Simulation summary

- CdSr$_2$Sb$_2$ (Cmc2$_1$), (100) surface, 7.1-Å-thick slab: HISS EA 3.30 eV
- CuB2C8N8, free-standing 2D crystal: HISS EA 5.60 eV
- ordered NiSe$_{0.5}$S$_{1.5}$, Te$_{\mathrm{Se}}$ defect in a sheet, 1/6 substitution: optB88-vdW (remark: doubtful) EA 4.91 eV
- KBaHgSb (F-43m), (110) surface, 14.4 Å film: DFT-HSE06 EA 2.21 eV
- ZnCaPH (P6$_3$mc), (11-20) surface, 9.9-Å-thick slab: DFT-PBEsol EA 3.02 eV
- Zr$_2$Sr$_2$Sb$_2$OF$_2$ (I4/mmm), (100) surface, 4.3-Å-thick slab: DFT-HSE06 EA 2.92 eV
- HgSe (Pmn2$_1$), (100) surface, 9.8-Å-thick slab: DFT-r2SCAN EA 5.00 eV
- ordered Sn$_{0.75}$Ge$_{0.25}$O$_2$ (Immm), (001) surface, 10.0-Å-thick slab: DFT (LDA) EA 6.45 eV
- ZnNaRbS$_2$ (C2/c), (001) surface, 10.6-Å-thick slab: DFT (LDA) EA 2.62 eV
- In$_2$ZnAg$_2$S$_5$ (Cm), (010) surface, 7.9-Å-thick slab: DFT-PBEsol EA 4.55 eV
- Ni$_2$Ge$_3$O$_8$ (C2/m), (110) surface, 9.8-Å-thick slab: DFT-HSE06 EA 4.14 eV
- KTl2Br3 (Immm), (010) surface, 6.5 Å film: DFT-PBEsol EA 2.23 eV